Calculated properties

According to r2SCAN+rVV10, a freestanding sheet of Cl<sub>2</sub>F<sub>2</sub>La<sub>2</sub>Se (R-3m, No. 166) (1 layer) (remark: doubtful: it includes the strain energy of another functional's geometry) has a formation energy of -3.4 eV/atom.

At the HSE06 hybrid DFT level, Ba<sub>4</sub>PSn (P4/mmm, No. 123) shows a density of states within about 0.4 eV of the Fermi level of 0.436 states/eV per atom.

At the HSE06 hybrid DFT level, AuNi<sub>2</sub>Pt<sub>2</sub>Sc (Imm2, No. 44) shows a volume of 15 Å³/atom.

At the r2SCAN meta-GGA level, a neutral missing palladium atom in Ag<sub>2</sub>AlPd<sub>2</sub> (I4/mmm, No. 139) (25-atom cell) shows a density of states within about 0.4 eV of the Fermi level of 0.269 states/eV per atom.

At the r2SCAN meta-GGA level, the (10-10) surface of Y3CBi (P63/mmc) (17.5 Å film) shows a work function of 3.5 eV.

According to GW (G0W0 from r2SCAN), the (11-20) surface of Ba4SiGe (R-3m) (5.5 Å film) has a calculated smallest direct gap of 0.752 eV.

According to DFT-LDA, a dinickel silicide(100) slab (P4/nmm, No. 129) (11.9 Å film) has a work function of 5.0 eV. As measured, Ni2Si (Pnma) has a work function of 4.79 eV (polycrystal).

At the PBEsol+DMFT level, In substituting for Mn (8-fold site) in La3Mn2Sb3O14 (R-3m) (1 in 4) shows a largest lasting moment of a d shell in the paramagnet of 4.847 μB and a largest instantaneous moment of a d shell of 4.863 μB.